Si(100)-(2×1) with the dangling bond of every dimer atom saturated by one Br, surface Si atom (bonded to 4 Si; 3.3 Å below the surface's top heavy atom; one of 8 alike)
functional: HSE06 ΔSCF on r²SCAN+rVV10 geometries
remark: its lab check passed, but had no case like this
Si 2p3/2 BE (vs. E$_{vac}$, one-point calibration to experiment): 104.75 eV
Si 2p3/2 chemical shift referenced to the substrate's own Si 2p3/2 line: -0.07 eV

a-SiO$_2$ with OH coverage of 4.1 nm⁻², Si atom (in Cl5Si2; bonded to 2 Cl and Si, and to O of the surface) of the adsorbed product of the step O-H* + Si2Cl6 → O-Si(SiCl3)Cl2* + HCl (SiCl3 = trichlorosilyl), at a coverage of 0.69/nm²
functional: PBEsol ΔSCF on r²SCAN+rVV10 geometries
remark: its lab check passed, but had no case like this; one small patch, and a learned potential made the glass; the surface is metastable, as it has a lower form; the product may have lower forms
binding energy E$_b$ of the silicon 2p3/2 level with respect to the vacuum level of the surface without adsorbates (calibrated to one measured line): 108.39 eV
Si 2p3/2 chemical shift referenced to the substrate's own Si 2p3/2 line: -0.20 eV

bare Pnma-NiSi(010) (shortest cell edge along b), surface Si atom (bonded to 4 Ni and Si, and to W of the adsorbate; 0.2 Å above the adsorbate-free surface's top heavy atom) beside reacted WOCl4 (split into Cl3OW (on Ni and Si) and Cl (on Si)), at a coverage of 0.89/nm²
functional: RPBE ΔSCF on r²SCAN+rVV10 geometries
remark: its lab check passed, but had no case like this; the thin slab distorts; the surface is metastable, as it has a lower form; other products may be lower
binding energy of the Si 2p3/2 photoemission line (zero at the Fermi level, calibrated using one measured line): 98.89 eV
Si 2p3/2 chemical shift referenced to the substrate's own Si 2p3/2 line: -0.79 eV